| Crystal | Symmetry | Theory | Result |
|---|---|---|---|
| Ba2LaTi2O7 | I4/mmm | r²SCAN+U | V$_{zz}$ at the Ba nucleus -1.34 ×10²¹ V/m²; EFG asymmetry (Ba) 0.61; size of the Ba NMR quadrupolar coupling C$_Q$ 7.67 MHz; highest ν$_{NQR}$(Ba) 4.07 MHz; V$_{zz}$ at the La nucleus -0.99 ×10²¹ V/m²; EFG asymmetry (La) 0.43 |
| MgZrV$_2$O$_6$ | P1, triclinic | DFT-HSE06 | calculated electronic band gap 2.88 eV |
| CrGeTe$_6$ | C2/m, monoclinic | r²SCAN+rVV10 | minimum Cr–Te interatomic distance 2.67 angstrom; minimum Cr–Ge interatomic distance 2.69 angstrom; minimum Ge–Te interatomic distance 2.69 angstrom; Te–Te nearest-neighbor distance 2.74 angstrom |
| C$_8$H$_{13}$Cl$_2$N$_5$O$_4$Zn | P$\bar{1}$, triclinic | r²SCAN+rVV10 | minimum Zn–Cl interatomic distance 2.20 angstrom; minimum H–Cl interatomic distance 2.24 angstrom |
| CsPbNpO$_6$ | Imma, orthorhombic | r²SCAN shifted to the HSE06 gap | n (E ∥ a, λ = 589 nm) 2.37; index of refraction for b-polarized light (589 nm) 2.29; c-axis refractive index at 589 nm 2.27 |
| Y$_2$IrPtSi$_4$ | Amm2, orthorhombic | DFT-r2SCAN | Si 3p orbital occupancy per atom 2.9; band center ε_3p − E$_F$ of occupied Si states -3.99 eV |
| Y$_2$ScFe$_9$ | R$\bar{3}$m, rhombohedral | DFT-r2SCAN | μ_0M_s 1.23 T; spin polarization ratio at the Fermi level -45 % |
| Fr$_4$KP$_4$ | Cm, monoclinic | r²SCAN+rVV10 shifted to the HSE06 gap | refractive index extrapolated to infinite wavelength 2.88; optical dielectric constant 8.28; refractive index at 589 nm 2.59; birefringence Δn at long wavelengths 0.800; birefringence Δn at 589 nm 0.411; energy at which direct absorption first reaches 1 per micrometre 0.77 eV |
| Tl$_2$PbHfS$_4$ | C2/c, monoclinic | r²SCAN+rVV10 shifted to the HSE06 gap | calculated E$_{onset}$ − E$_g$ 1.05 eV; energy at which direct absorption first reaches 10 per micrometre 2.74 eV; direct absorption coefficient at 589 nm 0.00 per μm; ideal solar cell efficiency for a 0.5 μm thick absorber with direct absorption only 6.9 % |
| Ag$_5$Cr$_2$F$_{12}$ | C2/m, monoclinic | r²SCAN+U | elastic constant C$_{46}$ 3.8 GPa |
| LiTi(CO3)(PO4) | P21 | DFT-r2SCAN | m*$_{DOS}$ (electrons) 17 m0; CB effective density of states at room temperature 1.7e+21 cm⁻³; spacing of the two lowest CBs 0.00 eV; effective mass (holes) 21 m0; hole density-of-states effective mass 13 m0; effective density of states in the valence band at room temperature 1.2e+21 cm⁻³ |
| C$_5$H$_5$ClNO$_4$Re | P2$_1$/c, monoclinic | r²SCAN+rVV10 | N 2p orbital occupancy per atom 3.5; mean energy of the filled nitrogen 2p states measured from the valence band edge -6.33 eV; H 1s orbital occupancy per atom 0.6; mean energy of the filled hydrogen 1s states measured from the valence band edge -5.66 eV; Re 5d orbital occupancy per atom 3.9; mean energy of the filled rhenium 5d states measured from the valence band edge -4.11 eV |
| V$_2$FePd$_5$ | Pbam, orthorhombic | DFT-r2SCAN | total magnetic moment per atom 0.09 μ_B/atom |
| Y$_3$Al$_4$ | Immm, orthorhombic | DFT-r2SCAN | K$_0$ 69 GPa |
| Sr$_3$CoRhO$_6$ | C2/c, monoclinic | r²SCAN+U | Co 3d orbital occupancy per atom 7.2; mean energy of the filled cobalt 3d states measured from the valence band edge -3.48 eV; Rh 4d orbital occupancy per atom 7.0; mean energy of the filled rhodium 4d states measured from the valence band edge -3.36 eV; O 2p orbital occupancy per atom 5.2; mean energy of the filled oxygen 2p states measured from the valence band edge -2.89 eV |
| Ca2Rh3Ga | R-3m | DFT-r2SCAN | minimum Rh–Ga interatomic distance 2.57 angstrom; minimum Ca–Rh interatomic distance 2.96 angstrom |
| Cs$_4$Y$_3$NpTe$_8$ | R$\bar{3}$m, rhombohedral | r²SCAN+rVV10 | electron effective mass 0.52 m0 |
| Cs2ZnVS4 | Fddd | r²SCAN+rVV10 | atomic volume 29.6 Å3/atom |
| CsIrGe | P4/nmm, tetragonal | r²SCAN+rVV10 | ΔE$_f$ -0.32 eV per atom |
| V4MnRu | Cmmm | DFT-r2SCAN | modulus of rigidity (G) 102 GPa; Young's modulus 251 GPa; transverse contraction ratio 0.23; ρ 7.68 g/cm³; bulk modulus 156 GPa; elastic anisotropy index Aᵁ 0.15 |
| CoNi | R$\bar{3}$m, rhombohedral | DFT-r2SCAN | Co–Co nearest-neighbor distance 2.45 angstrom; Ni–Ni nearest-neighbor distance 2.45 angstrom |
| Pd$_8$In$_2$Se | P4/mmm, tetragonal | DFT-r2SCAN | K$_0$ 152 GPa |
| LiCu$_2$AsSe$_4$ | I$\bar{4}$2m, tetragonal | DFT-r2SCAN | V$_{zz}$ at the Li nucleus 0.09 ×10²¹ V/m²; EFG asymmetry (Li) 0.00; size of the Li NMR quadrupolar coupling C$_Q$ 0.087 MHz; highest ν$_{NQR}$(Li) 0.044 MHz; V$_{zz}$ at the Cu nucleus -0.59 ×10²¹ V/m²; EFG asymmetry (Cu) 0.00 |
| Sr$_2$CdBiSb | Cmc2$_1$, orthorhombic | r²SCAN+rVV10 | mean Bader atomic volume of strontium 21.6 Å³; mean Bader atomic volume of cadmium 26.0 Å³; mean Bader atomic volume of bismuth 53.6 Å³; mean Bader atomic volume of antimony 46.7 Å³ |
| NiCoTe4 | P2/m | r²SCAN+rVV10 | imaginary dielectric function ε$_2$ (interband only) at 0.5 eV 38; imaginary dielectric function ε$_2$ (interband only) at 0.75 eV 33; imaginary dielectric function ε$_2$ (interband only) at 1 eV 30; imaginary dielectric function ε$_2$ (interband only) at 1.25 eV 30; imaginary dielectric function ε$_2$ (interband only) at 1.5 eV 26; imaginary dielectric function ε$_2$ (interband only) at 2 eV 23 |
| C$_{35}$H$_{33}$NO$_4$S | P1, triclinic | r²SCAN+rVV10 | size of the S NMR quadrupolar coupling C$_Q$ 6.31 MHz; highest ν$_{NQR}$(S) 3.16 MHz |
| SrNiPdSb$_2$ | P4/nmm, tetragonal | DFT-r2SCAN | imaginary dielectric function ε$_2$ (interband only) at 0.5 eV 67; imaginary dielectric function ε$_2$ (interband only) at 0.75 eV 39; imaginary dielectric function ε$_2$ (interband only) at 1 eV 26; imaginary dielectric function ε$_2$ (interband only) at 1.25 eV 14; imaginary dielectric function ε$_2$ (interband only) at 1.5 eV 11; imaginary dielectric function ε$_2$ (interband only) at 2 eV 7.2 |
| MgIr$_4$Zn$_8$ | I4/mmm, tetragonal | DFT-r2SCAN | K$_0$ 137 GPa |
| K$_3$NaTc$_2$O$_8$ | C2/m, monoclinic | DFT-r2SCAN | Néel point 3.8 K; magnetic ordering temperature in the mean-field approximation 7.6 K |
| Zn$_4$NiSe$_5$ | P1, triclinic | DFT-r2SCAN | mean Bader atomic volume of zinc 14.6 Å³; mean Bader atomic volume of nickel 14.5 Å³; mean Bader atomic volume of selenium 30.0 Å³ |
| CsKHgS2 | Cmme | r²SCAN+rVV10 | electron effective mass 0.45 m0 |
| Ni$_9$Ga$_2$Sn | P4/mmm, tetragonal | DFT-r2SCAN | minimum Ni–Ga interatomic distance 2.49 angstrom; Ni–Ni nearest-neighbor distance 2.49 angstrom; minimum Ni–Sn interatomic distance 2.55 angstrom |